Simulation summary

[r²SCAN] Cu₆Ge(112̄6) surface [R3̄m]: surface energy = 1.51 J/m²